{"compound": "ordered Hf0.5Zr0.5O2", "space_group": "#18", "method": "DFT (PBE)", "total energy with respect to the P4/nbm structure [meV atom⁻¹]": -36.70}